Simulation summary

* potassium pentavanadate in P31m: r2SCAN 3p-projected electron count per K site in the occupied bands 6.0, barycentre of the filled part of the K 3p band referenced to the valence band edge E_v -11.00 eV, 3d-projected electron count per V site in the occupied bands 2.9, barycentre of the filled part of the V 3d band referenced to the valence band edge E_v -3.22 eV, 2p-projected electron count per O site in the occupied bands 4.8, barycentre of the filled part of the O 2p band referenced to the valence band edge E_v -2.14 eV
* Fe3TiSn2(PO4)6 in R3: r2SCAN+U 5p-projected electron count per Sn site in the occupied bands 0.9, barycentre of the filled part of the Sn 5p band referenced to the valence band edge E_v -4.81 eV, 3p-projected electron count per P site in the occupied bands 1.0, barycentre of the filled part of the P 3p band referenced to the valence band edge E_v -6.09 eV, 2p-projected electron count per O site in the occupied bands 5.1, barycentre of the filled part of the O 2p band referenced to the valence band edge E_v -3.92 eV
* La2MnNi4Ge3 in P-4m2: r2SCAN 5d-projected electron count per La site in the occupied bands 2.3, occupied La 5d band center relative to the Fermi level -2.67 eV, 4f-projected electron count per La site in the occupied bands 0.2, occupied La 4f band center relative to the Fermi level -1.87 eV, 3d-projected electron count per Mn site in the occupied bands 5.5, occupied Mn 3d band center relative to the Fermi level -3.16 eV
* Mo2CuGa5 in Cmmm: r2SCAN 4p-projected electron count per Ga site in the occupied bands 2.1, occupied Ga 4p band center relative to the Fermi level -4.42 eV
* Fe3Ni4Rh in Pmma: r2SCAN 3d-projected electron count per Fe site in the occupied bands 6.6, occupied Fe 3d band center relative to the Fermi level -3.15 eV, 3d-projected electron count per Ni site in the occupied bands 8.8, occupied Ni 3d band center relative to the Fermi level -2.27 eV, 4d-projected electron count per Rh site in the occupied bands 8.4, occupied Rh 4d band center relative to the Fermi level -3.21 eV
* Y6Al2CN in Fm-3m: r2SCAN 4d-projected electron count per Y site in the occupied bands 1.9, occupied Y 4d band center relative to the Fermi level -2.14 eV, 3p-projected electron count per Al site in the occupied bands 2.6, occupied Al 3p band center relative to the Fermi level -1.48 eV, 2p-projected electron count per C site in the occupied bands 3.4, occupied C 2p band center relative to the Fermi level -2.24 eV
* RhCu in P4/nmm: r2SCAN 4d-projected electron count per Rh site in the occupied bands 8.3, occupied Rh 4d band center relative to the Fermi level -2.97 eV, 3d-projected electron count per Cu site in the occupied bands 9.7, occupied Cu 3d band center relative to the Fermi level -2.73 eV
* La12MgSi5 in Immm: r2SCAN 5d-projected electron count per La site in the occupied bands 2.2, occupied La 5d band center relative to the Fermi level -1.36 eV, 4f-projected electron count per La site in the occupied bands 0.1, occupied La 4f band center relative to the Fermi level -1.12 eV, 3p-projected electron count per Si site in the occupied bands 2.8, occupied Si 3p band center relative to the Fermi level -2.17 eV
* Sr2Y2Sn2S in I4/mmm: r2SCAN 3p-projected electron count per S site in the occupied bands 4.7, occupied S 3p band center relative to the Fermi level -5.25 eV
* C14H14Br2N4Pb in P2/c: r2SCAN+rVV10 6s-projected electron count per Pb site in the occupied bands 2.0, barycentre of the filled part of the Pb 6s band referenced to the valence band edge E_v -6.02 eV, 6p-projected electron count per Pb site in the occupied bands 1.1, barycentre of the filled part of the Pb 6p band referenced to the valence band edge E_v -2.44 eV, 2p-projected electron count per C site in the occupied bands 2.8, barycentre of the filled part of the C 2p band referenced to the valence band edge E_v -5.23 eV
* C6H16Cl4CoN2 in C2/c: r2SCAN+rVV10 2p-projected electron count per C site in the occupied bands 2.9, barycentre of the filled part of the C 2p band referenced to the valence band edge E_v -5.94 eV, 3p-projected electron count per Cl site in the occupied bands 5.6, barycentre of the filled part of the Cl 3p band referenced to the valence band edge E_v -2.63 eV
* CrPd6Ag in P4/mmm: r2SCAN 3d-projected electron count per Cr site in the occupied bands 4.8, occupied Cr 3d band center relative to the Fermi level -1.84 eV, 4d-projected electron count per Pd site in the occupied bands 9.3, occupied Pd 4d band center relative to the Fermi level -2.54 eV, 4d-projected electron count per Ag site in the occupied bands 9.8, occupied Ag 4d band center relative to the Fermi level -4.26 eV